First-principles data

Crystal	Symmetry	Method	Result
monoclinic LaAg(IO₃)₄	Cc	r2SCAN+D4	density 5.44 g/cc; ΔE vs. competing phases 2 meV per atom
rhombohedral KRhO₂	R3̄m	DFT (r2SCAN)	density 5.75 g/cc; ΔE vs. competing phases -53 meV per atom; E_coh per atom 4.27 eV atom⁻¹
NiSi2P3	Cmc21	DFT (r2SCAN)	density 3.36 g/cc; ΔE vs. competing phases 29 meV per atom; E_coh per atom 4.32 eV atom⁻¹; electronic density of states at the Fermi level N(E_F) 0.21 per eV per atom
tetragonal Hf₂TaN₄	I4/mmm	DFT (r2SCAN)	density 11.61 g/cc; ΔE vs. competing phases 125 meV per atom; E_coh per atom 7.25 eV atom⁻¹; electronic density of states at the Fermi level N(E_F) 0.18 per eV per atom